Crystal & Space group & System & Method & Remark & Result \\
\hline
gas-phase reaction Si(OMe)3(acac) → Si(OMe)3 + acac & - & acac: acetylacetonato & a collision-limit estimate on ωB97M-V//PBE0-D3(BJ) & not checked against measurements & common logarithm of an upper bound on the high-pressure-limit rate constant in s⁻¹ at 200 °C -26.6; common logarithm of an upper bound on the high-pressure-limit rate constant in s⁻¹ at 300 °C -18.2; common logarithm of an upper bound on the high-pressure-limit rate constant in s⁻¹ at 400 °C -12.3 \\
the aqueous cleavage of the Si-O bond of SiF3-OGe(OH)3 (a cluster model of SiGe's oxide) by F⁻ & - & 3 further explicit waters, etchant at 1 mol/L, associative path & ωB97M-V/SMD//B3LYP-D4 & this method missed its lab check & G_rel of the 4th TS (Si–O bond-breaking step, 25 °C, separated reactants as reference) -14.3 kJ mol⁻¹; relative Gibbs energy of the post-reaction complex (25 °C, separated reactants as zero) -31.0 kJ mol⁻¹ \\
V_O + N near the interface of a-Al2O3 on a-InGaZnO4 & - & 1.4 Å into the amorphous Al2O3 from interface 2 & TASK & one site in one model; a metastable level in HSE06; the glass itself may hold the carrier; includes a wider rearrangement of the stack; the same calculation in HSE06 missed its lab check & thermodynamic charge-state transition energy (+3/+2) measured from the valence band top of amorphous InGaZnO4 0.97 eV \\
gas-phase reaction W(O)HCl3 → WOCl2 + HCl & - & - & ωB97M-V//PBE0-D3(BJ) & not checked against measurements; the products need a change of spin & single-step enthalpy barrier at 298 K 163.6 kJ mol⁻¹; ΔG^‡ for one step at 298 K, 1 bar 156 kJ mol⁻¹; ΔG^‡ for one step at 500 K, 1 bar 152 kJ mol⁻¹; ΔG^‡ for one step at 700 K, 1 bar 148 kJ mol⁻¹ \\
NiSi & Pnma, #62 & Cl at a vacancy trap on the Ni sublattice, Cl next to 5 Ni and 1 Si, one Si atom moved from its own site to a site of Ni & r2SCAN+rVV10 on rescaled r2SCAN geometries & not checked against measurements; the small cell strains the interstitial, raising its energy & interstitial Cl–vacancy binding energy without zero-point correction (positive = attractive) 2.13 eV; vacancy trap binding energy for the chlorine interstitial (attraction positive, r2SCAN ZPVE included) 2.13 eV \\
(0001)-oriented β-Si3N4 with 6.0 NH2 and 6.0 NH surface species per nm² & - & band of the Si-N stretch of NH2 bonded to Si (mixed with the motion of the slab's own bonds; one mode per cell) at the reacting site before the step Mo(CO)6 → Mo(CO)5* + CO, 1.5 nm² cell & GGA-PBEsol & - & mean bond length ⟨r⟩ of the stretching bonds 1.732 Å \\
pristine Ru(0001) & - & reaction [C4H9S]* + Ru(EtCp)(NC4H4) → EtCp* + [C4H9S]Ru(NC4H4) (Ru(EtCp)(NC4H4) = (ethylcyclopentadienyl)(pyrrolyl)ruthenium) at a full inhibitor layer of butanethiol (bound by BuSH → C4H9S* + ½ H2; 5.7 per nm²), 1.57 nm² cell & r2SCAN+rVV10 & not checked against measurements; a structure isn't fully relaxed; an inhibitor lifts off the surface, over an unknown barrier; from a constrained structure, not a true saddle; its electronic state is in doubt & E_TS relative to the separated reactants 5.42 eV; activation barrier from the adsorbed state 5.93 eV \\
gas-phase reaction GeCl3(NHEt) → GeCl3(NH2) + C2H4 & - & - & PBE0-D3(BJ) & - & magnitude of the imaginary frequency at the transition state 2000 cm⁻¹; r‡(C···H), breaking 1.420 Å; r‡(N···C), breaking 1.970 Å; internuclear distance of the partially formed N-H bond in the activated complex 1.322 Å \\
gaseous GeBrI & - & name: bromoiodogermylene & ωB97X-D3(BJ) & - & r(Ge-Br) 2.325 Å; r(Ge-I) 2.515 Å; angle subtended at Ge by Br and I 100 degrees \\
transition state 1 in the aqueous-phase Ti–O scission of the TiO2 model cluster Ti(OH)2F-OTi(OH)3 by HCl & - & 3 further explicit waters, etchant at 1 mol/L, its parts already together, a path on which the metal first binds the new group; at this point: Ti-Cl forms & ωB97M-V/SMD//B3LYP-D4 & - & Wiberg bond index (WBI) for the Ti-O bond to the departing group 0.96; IAO partial charge of the central Ti 1.55 e; leaving-oxygen IAO charge -0.74 e; Wiberg bond index of the forming Ti–Cl bond 0.12 \\
gas-phase dissociation Y(tBu)Cl2 → Y(tBu)Cl + Cl & - & - & PBE0-D3(BJ)//ωB97X-D3(BJ) & not checked against measurements & D_0 5.31 eV \\
SiHCl2 on Co/Si-terminated CoSi2(110) & - & - & optB88-vdW//rev-vdW-DF2 & the same calculation in rev-vdW-DF2 missed its lab check & E_form (ref. HCl(g), SiH4(g), H2(g)) -2.64 eV \\
film of HfO2 on SiO2-covered Si(001) & - & O atom (bonded to 2 Si at 1.61 to 1.64 Å with an angle of 125°; 2.4 Å into the amorphous SiO2 from the SiO2/HfO2 interface nearest the channel's lower face) in a stack & HSE & one small model of the interface & ground-state intrinsic atomic orbital (IAO) charge on the oxygen atom -0.92 e \\
solid Zn(Me)2 & - & molecular crystal, space group P21/c, 4 formula units per primitive cell & r2SCAN-D4//rev-vdW-DF2 & the same calculation in rev-vdW-DF2 missed its lab check on differences between like compounds; melting and decomposition are ignored; this method overstates metal-organics' vapor pressures, on average over tenfold & log₁₀(P_sat/Pa) at -150 °C -6.6; log₁₀(P_sat/Pa) at -100 °C -0.9; log₁₀(P_sat/Pa) at -50 °C 2.3; log₁₀(P_sat/Pa) at 25 °C 4.9; T_sub at a vapor pressure of 1 Torr 221 K \\
gas-phase reaction e + Te(NH2) → NH2⁺ + Te + 2e & - & - & CCSD(T)//ωB97X-D3(BJ) & not checked against measurements & thermochemical reaction threshold ΔE(0 K) 13.29 eV \\
isolated slab with 8 metal-atom layers built from bulk P21/c HfO2 in the (-101) orientation & - & with 3 HCl taken up on each face per 35 Å² cell & r2SCAN+rVV10 & the same calculation in HSE06 missed its lab check; some molecules are loosely bound and turn easily; sensitive to the arrangement of H; the k-mesh can miss a band edge & ionization energy from the bulk VBM averaged over both surfaces 7.99 eV \\